WC gives In₂BaTe₄ in P4/nbm, no. 125 a formation energy from the elements of -0.8 eV atom⁻¹.